crystal, system, theory, remark, result
(110) 180° domain wall in orthorhombic Pca21 ZrO2, with the tetragonal pattern reversed and the polar layers shifted by half a cell, DFT-PBEsol, not checked against measurements; the cell's two walls differ, "γDW 414.5 mJ/m²; barrier for the whole wall to move one step, with oxygen staying in its cation tetrahedron 213.8 mJ/m²"
(010) 180° domain wall in orthorhombic Pca21 Zr0.964Si0.036O2, "with the tetragonal pattern reversed and the polar layers in register, which is locally Pbca, one random arrangement of 168 sites", LDA on r2SCAN+rVV10 geometries, not checked against measurements; a lower form on the path isn't counted, γDW -13 mJ/m²
the 180° domain wall on (10-10) in wurtzite AlP, "the zigzag inversion boundary IDB*, at -3% biaxial strain across the polar axis", r2SCAN+rVV10, not checked against measurements, γDW 256.9 mJ/m²; activation energy per unit area for moving the entire domain wall one step 540.3 mJ/m²; activationless field for motion of the whole domain wall at 0 K 40 MV/cm; difference in polarization between the domains on either side of the wall 198.1 μC cm⁻²
w-SiC with a 180° domain wall on (11-20), "the armchair inversion boundary, at -4% biaxial strain across the polar axis", HSE06 on r2SCAN+rVV10 geometries, not checked against measurements, γDW 669.3 mJ/m²; activation energy per unit area for moving the entire domain wall one step 740.5 mJ/m²
w-Al0.667Mg0.167Hf0.167N with a 180° domain wall on (10-10), "the zigzag inversion boundary IDB*, one random arrangement of 216 sites", LDA on r2SCAN+rVV10 geometries, not checked against measurements, γDW 178 mJ/m²; average activation energy per unit wall area for moving a flat domain wall by one step 298 mJ/m²
180-degree domain wall on (10-10) in R3c-phase LiNbO3, "the X wall, at -3% biaxial strain across the polar axis", LDA on r2SCAN+rVV10 geometries, not checked against measurements; the cell's two walls differ, γDW 160.5 mJ/m²; activation energy per unit area for moving the entire domain wall one step 40.1 mJ/m²
the 180° domain wall on (21-30) in wurtzite GaN, "an IDB* with a kink every 2½ cells, whose step moves those kinks, at +3% biaxial strain across the polar axis", HSE06 on r2SCAN+rVV10 geometries, not checked against measurements, γDW 295 mJ/m²; activation energy per unit area for moving the entire domain wall one step 169.2 mJ/m²
w-ZnS with a 180° domain wall on (11-20), the armchair inversion boundary, DFT (r2SCAN), not checked against measurements, γDW 181.8 mJ/m²; activation energy per unit area for moving the entire domain wall one step 132.0 mJ/m²; difference in polarization between the domains on either side of the wall 127.2 μC cm⁻²
(100) 180° domain wall in orthorhombic Pca21 HfO2, "with the tetragonal pattern kept and the polar layers in register, strained across the polar axis by 0% along a and +1.5% along b", r2SCAN+rVV10, not checked against measurements, "γDW 241.6 mJ/m²; barrier for the whole wall to move one step, with oxygen staying in its cation tetrahedron 119.6 mJ/m²; threshold electric field for barrierless motion of the entire domain wall at 0 K (O stays in its cation tetrahedron) 14 MV/cm; change in polarization across the wall, with oxygen staying in its cation tetrahedron 103.8 μC cm⁻²; expansion perpendicular to the domain wall 3 pm"
180-degree domain wall on (11-20) in R3c-phase LiTaO3, "the Y wall, at -2% biaxial strain across the polar axis", DFT (r2SCAN), not checked against measurements, γDW 93.2 mJ/m²; activation energy per unit area for moving the entire domain wall one step 37.6 mJ/m²; difference in polarization between the domains on either side of the wall 131.5 μC cm⁻²
w-GaP with a 180° domain wall on (11-20), the armchair inversion boundary, DFT (r2SCAN), not checked against measurements, γDW 293.7 mJ/m²; activation energy per unit area for moving the entire domain wall one step 297.7 mJ/m²; difference in polarization between the domains on either side of the wall 188.0 μC cm⁻²
w-ZnO with a 180° domain wall on (11-20), "the armchair inversion boundary, at +5% biaxial strain across the polar axis", LDA on r2SCAN+rVV10 geometries, not checked against measurements, γDW 139.8 mJ/m²; activation energy per unit area for moving the entire domain wall one step 56.7 mJ/m²
(010) 180° domain wall in orthorhombic Pca21 Hf0.5Zr0.5O2, "with the tetragonal pattern kept and the polar layers in register, cations ordered in planes that alternate along c", r2SCAN+rVV10, not checked against measurements, "γDW 368.6 mJ/m²; energy barrier for rigid translation of the entire wall by one step, O crossing the cation plane 547.0 mJ/m²; ΔP_wall, oxygen crossing the cation plane 134.4 μC cm⁻²; expansion perpendicular to the domain wall 9 pm"
w-CdS with a 180° domain wall on (11-20), "the armchair inversion boundary, at +3% biaxial strain across the polar axis", r2SCAN+rVV10, not checked against measurements, γDW 103.4 mJ/m²; activation energy per unit area for moving the entire domain wall one step 66.4 mJ/m²; activationless field for motion of the whole domain wall at 0 K 13 MV/cm; difference in polarization between the domains on either side of the wall 93.7 μC cm⁻²
(010) 180° domain wall in orthorhombic Pca21 Hf0.625Zr0.375O2, "with the tetragonal pattern kept and the polar layers in register, one random arrangement of 216 sites", LDA on r2SCAN+rVV10 geometries, not checked against measurements, "γDW 415 mJ/m²; mean barrier for the wall to move one step, held flat (with oxygen staying in its cation tetrahedron) 34 mJ/m²"
the head-to-tail 90° domain wall on (101) in polar orthorhombic (Pca21) Hf0.75Zr0.25O2, "a twin that exchanges a and c, by the operation (c,-b,a), cations ordered with one Zr in each 12-atom cell", HSE06 on r2SCAN+rVV10 geometries, not checked against measurements, "γDW 593.2 mJ/m²; barrier for the whole wall to move one step, with oxygen staying in its cation tetrahedron 58.7 mJ/m²"